Computed values

compound & symmetry & case & functional & remark & result \\
\hline
PtSSe & R-3m & - & rev-vdW-DF2 & - & computed gap between filled and empty levels 0.176 eV \\
FeCaO$_{2}$Cl & C2/m & neutral Fe-site vacancy, 30-atom supercell & PBEsol & not the ground state; doubtful: the moment doesn't fit the electron count, so bands are partly filled on this k-mesh & density of states within about 0.4 eV of the Fermi level 0.335 states/eV per atom; spin polarisation near the Fermi level -28.68 %; net spin moment of the cell 18.91 μB; largest spin moment on one atom 2.919 μB \\
ScNaAsPO$_{7}$ & P1 & - & HSE06 & - & volume 12.5 Å³/atom \\
In4AlN5 & I-4m2 & (100) surface, 6.9 Å film & HSE12 & doubtful: it includes the strain energy of another functional's geometry & surface energy 1.61 J/m2 \\
gallium aluminum antimonide Ga$_{5}$Al$_{2}$Sb$_{7}$ & Cm & Ge-for-Ga substitution (site 5 of 5), 1 of 15 replaced & HSE06 & - & computed widest gap near the Fermi level 0.442 eV; computed gap between filled and empty levels 0.000 eV \\
RuNi4Al5 & P4/mmm & - & r²SCAN+rVV10 & - & formation energy -0.68 eV/atom \\
Ta4InC2As & P-6m2 & Sb substituting for As, 1 in 4 & r2SCAN & - & lattice constant a 3.246 Å; lattice constant c 13.23 Å; mean distance from the doped site to its 6 nearest neighbours 2.737 Å; change in volume per atom 1.223 % \\
rubidium thallium fluoride RbTl$_{2}$F$_{7}$ & Cmmm & - & PBEsol & doubtful: two programs disagree under PBEsol & lowest optical phonon at the zone centre (negative if imaginary) -48.77 cm⁻¹ \\
strontium copper manganese telluride SrCuMnTe$_{3}$ & P2$_{1}$/m & - & PBEsol & - & volume 26.0 Å³/atom \\
TaMoS2Se2 & Pmc21 & sheet, 4 layers & optB88-vdW & - & density of states within about 0.2 eV of the Fermi level 0.525 states/eV per atom \\
Y$_{6}$PdCu$_{5}$ intermetallic & Cmmm & - & PET-OMAD-S (machine-learned potential) & - & lowest optical phonon at the zone centre (negative if imaginary) 54.18 cm⁻¹ \\
IrPt$_{8}$ intermetallic & I4/mmm & (001) slab, 3.9 Å thick & r2SCAN & - & surface energy 2.09 J/m2 \\
Zr$_{2}$Rh$_{2}$In intermetallic & P4/mbm & neutral antisite In on the Rh sublattice, 30-atom supercell & HSE12 & - & density of states within about 0.4 eV of the Fermi level 0.422 states/eV per atom \\
Pt$_{2}$Al intermetallic & Pnma & - & PBEsol & - & density of states within about 0.4 eV of the Fermi level 0.364 states/eV per atom \\
MgPtPdAl intermetallic & F$\bar{4}$3m & (110) slab, 8.7 Å thick & HISS & - & computed band gap 0.00 eV \\
Hf3NbAl8 & R3m & - & r²SCAN+SOC & - & density of states within about 0.4 eV of the Fermi level 0.391 states/eV per atom \\
tantalum selenide Ta$_{5}$Se$_{2}$ & - & neutral Se-site vacancy in a sheet, Se-rich case, periodic cell with 28 atoms & PET-OMat-S (machine-learned potential) & - & formation energy 2.61 eV \\
TiPt8 & I4/mmm & (100) surface, 4.1 Å film & PBEsol & - & computed band gap 0.00 eV \\
MnAl$_{3}$ intermetallic & I4/mmm & Pb-for-Al substitution (site 1 of 2), 1 of 27 replaced & r2SCAN & - & substitution energy 2.60 eV \\
BeSiAs2 & Pmn21 & - & PBEsol & - & formation energy -0.14 eV/atom \\
ordered Cd$_{0.625}$Hg$_{0.375}$S & P3m1 & I-for-S substitution (site 3 of 8), 1 of 24 replaced & r2SCAN & - & substitution energy 0.61 eV \\
RhCoAl$_{2}$ intermetallic & Fm$\bar{3}$m & (110) slab, 4.1 Å thick & HSE06 & - & computed band gap 0.00 eV \\
zirconium nitride Zr$_{4}$N$_{3}$ & I4/mmm & neutral C interstitial, 35-atom supercell & r2SCAN & - & largest shift of a host atom 0.056 Å \\
spinel In$_{2}$MgSe$_{4}$ & - & neutral Se-site vacancy, 28-atom supercell & CAM-B3LYP & - & computed widest gap near the Fermi level 4.067 eV; computed gap between filled and empty levels 4.067 eV \\
LaPdAg$_{2}$In$_{4}$ intermetallic & R$\bar{3}$m & - & MACE-MPA-0 (machine-learned potential) & - & lowest optical phonon at the zone centre (negative if imaginary) 44.80 cm⁻¹ \\
YPd$_{2}$Ga intermetallic & - & (100) thin film, approximately 7 Å thick, with In on the outermost Ga sites & HISS & - & computed band gap 0.00 eV \\
tungsten rhenium sulfide WReS$_{4}$ & P$\bar{1}$ & two-dimensional crystal, 1 monolayer & HSE06+D3(BJ) & - & ionization potential 6.15 eV \\
Zr2VFe3 & P63/mmc & (10-10) surface, 8.7 Å film & PBEsol & doubtful & work function 3.65 eV \\
ordered Sn$_{0.8}$Ge$_{0.2}$Se$_{2}$ & P$\bar{3}$m1 & - & B3LYP+SOC & - & computed widest gap near the Fermi level 1.134 eV; computed gap between filled and empty levels 1.134 eV \\
LuSi2TaO8 & I-4m2 & neutral Si vacancy (site 2 of 2), 36-atom cell, from the pure elements & LDA & doubtful: it includes the strain energy of another functional's geometry & formation energy 11.94 eV \\
strontium gallium antimonide SrGaSb & Pnma & - & HSE06 & doubtful: it includes the strain energy of another functional's geometry & formation energy -0.75 eV/atom \\
Ba$_{2}$MgCu$_{2}$ intermetallic & P4/mbm & neutral Cu-site vacancy, 40-atom supercell & r²SCAN+SOC & doubtful: the cells may differ in a second way, such as a distortion that only some of them made, so their differences needn't come from the stated change & density of states within about 0.4 eV of the Fermi level 0.723 states/eV per atom \\